DFT results

According to r2SCAN+rVV10, SnGeS3 [P-31m] has a formation energy from the elements of -0.41 eV atom⁻¹.